Simulation summary

Calculations on Co on C's site in C (Fd-3m) (charge -2, 3 unpaired electrons) with r2SCAN yield a distance from Co to C (the 4 nearest C) of 1.77 Å and a stretching force constant between Co and C (the 4 nearest C) of 23.8 eV/Å².